{"compound": "β-Si3N4", "space_group": "#176", "system": "started as P63/m", "method": "r2SCAN+D4", "remark": "doubtful: it includes the strain energy of another functional's geometry", "total energy with respect to the I-43d structure [meV per atom]": -90.68}